DFT results

1. monoclinic Al4PAs2Sb [No. 6]: PBEsol (remark: doubtful) static dielectric constant 12